First-principles data

Calculations on a neutral missing tantalum atom (v_Ta) in intermetallic TaNb2Rh3 (P4/mmm) (24-atom cell) with GGA-PBEsol yield an electronic density of states near the Fermi level (within about 0.4 eV) of 0.751 states/eV per atom.
With GGA-PBEsol, we obtain for tin incorporated on the gallium sublattice (Sn_Ga) (next to 8 Ga and 4 Mg) in intermetallic MgGa6Al (P4/mmm) (8.33% Sn) an electronic density of states near the Fermi level (within about 0.4 eV) of 0.370 states/eV per atom.
With GGA-PBEsol, we obtain for manganese incorporated on the iron sublattice (Mn_Fe) (next to 4 Fe and 4 Si) in gupeiite (triiron silicide) (4.17% Mn) (remark: doubtful) an electronic density of states near the Fermi level (within about 0.4 eV) of 0.887 states/eV per atom, a spin polarization ratio near the Fermi energy of 28.73 %, a total spin magnetic moment of the cell of 32.56 μB and a largest atomic spin magnetic moment of 2.479 μB.
With r²SCAN, we obtain for a neutral missing titanium atom (v_Ti) (next to 1 Al, 1 Nb, 8 Ru and 4 Ti) in intermetallic Ti3Nb2Ru6Al (Pmm2) (24-atom cell) (remark: doubtful: the average over energy may be far from the value at the Fermi level itself, and can even change the other way) an electronic density of states near the Fermi level (within about 0.4 eV) of 0.333 states/eV per atom.